1. AgEuSeF (space group P4/nmm), (1 0 0) face, 10.2 Å thin film: HISS (remark: doubtful) electron affinity χ 2.72 eV
2. KUF$_{6}$ (potassium uranium fluoride) (space group R$\bar{3}$), (11$\bar{2}$0) face, 7.7 Å thin film: r²SCAN valence band maximum below the vacuum level 7.09 eV
3. Fe$_{5}$Ni intermetallic (space group C2/m), (0 1 0) face, 14.6 Å thin film: r²SCAN (remark: not the ground state) calculated bandgap 0.00 eV
4. Mg$_{3}$Hg$_{2}$ZnTe$_{6}$ (magnesium mercury zinc telluride) (space group P3m1): r2SCAN50 calculated largest energy gap near the Fermi level 3.236 eV, calculated occupied-unoccupied gap 3.236 eV
5. Zr$_{3}$NiO (zirconium nickel oxide) (space group Cmcm), Ge$_{\mathrm{Ni}}$, 1 out of 6: r²SCAN substitution energy -0.55 eV
6. Zr$_{2}$AuAg intermetallic (space group I4/mmm), (1 0 0) face, 4.2 Å thin film: HISS (remark: doubtful) DOS within ~0.2 eV of E$_{F}$ 0.673 states/eV per atom
7. Zr$_{2}$NiPdBi$_{2}$ intermetallic (space group Pmm2): SevenNet-0 (machine-learned potential) (remark: doubtful: it includes the strain energy of another functional's geometry) enthalpy of mixing ΔH$_{mix}$ from the Pmma end members ZrNiBi and ZrPdBi 15.34 meV/atom
8. Sr3Rh7Cu2 (space group C2/m), neutral Cu vacancy, 36-atom cell: PBEsol DOS within ~0.4 eV of E$_{F}$ 1.190 states/eV per atom